Calculated properties

compound	space group	system	theory	remark	highest Γ-point phonon frequency [1/cm]	experimental value
H8NC3Cl	P21/c, no. 14	+2.4% axial strain in the [010] direction	r2SCAN	without LO-TO splitting	3143	-
CH4N2O	P21212	at 2 GPa	r2SCAN+D3(BJ)	without LO-TO splitting	3613	-
Ga2Al2NSb3	Cm, no. 8	-	PET-OMat-S (machine-learned potential)	without LO-TO splitting	567	-
TaVSi	P-62m	-	PET-OMat-S (machine-learned potential)	without LO-TO splitting	470	-
Sn	C2/m	-	LDA	without LO-TO splitting	206	Sn (β-Sn, I41/amd): highest zone-centre phonon = 126.6 cm⁻¹ (Γ5 mode, zero-pressure value of fit to pressure data, Raman spectroscopy)
intermetallic PuPt	R-3m, no. 166	-	MACE-MPA-0 (machine-learned potential)	not the ground state; without LO-TO splitting	113	-
Ti4TaC5 (titanium tantalum carbide)	I4/m, no. 87	-	PET-OMAD-S (machine-learned potential)	without LO-TO splitting	696	-
TiS2 (titanium disulphide)	-	sheet, biaxially strained in plane by +1%	GFN1-xTB (tight binding)	without LO-TO splitting	296	-
intermetallic Ir2HgGa	Fm-3m, no. 225	-	PBEsol	without LO-TO splitting	175	-
intermetallic Ir8Ni	I4/mmm, no. 139	-	SevenNet-l3i5 (machine-learned potential)	without LO-TO splitting	207	-
Hf4ZrS6Se4	P3m1, no. 156	-	PET-OMat-S+D3(BJ) (machine-learned potential)	without LO-TO splitting	334	-
Ag2HfSO6	Fm-3m, no. 225	-	PET-OMat-S+D3(BJ) (machine-learned potential)	without LO-TO splitting	860	-